Calculated properties

With DFT-r2SCAN, we obtain for a chlorine substitutional on nitrogen (Cl_{N}) in wurtzite AlN (P63mc, hexagonal) (q = +2) a d(Cl–Al) for the 3 closest Al atoms of 2.28 Å, a Cl–Al bond-stretching force constant (3 nearest Al neighbours) of 4.8 eV/Å², a 4th shortest Cl–Al interatomic distance of 2.48 Å and a k_stretch(Cl–Al) for the 4th nearest Al of 1.1 eV/Å².